Simulation summary

compound, system, functional, remark, ¹⁷O quadrupolar coupling constant C_Q [MHz], quadrupolar asymmetry parameter ηQ
a-InGaZnO4 obtained at a quenching rate of 270 K ps⁻¹, "O atom (bonded to 3 In and 1 Ga; 2.61 Å from the defect) at interstitial H (charge -1; as a hydroxyl; nearest metals Ga at 2.2 Å, In at 2.6 Å, In at 2.6 Å, Zn at 2.9 Å and In at 3.4 Å)", DFT (r2SCAN), "such values missed their lab check; a learned potential made the glass; it may ionize in a larger cell; metals trap two of the electrons, and in HSE06 such forms are almost never as stable as charge +1", -1.79, 0.73